First-principles data

DFT (PBEsol) predicts that W2Au10Zn3Pd (Amm2) has a volume of 16.1 Å^3/atom.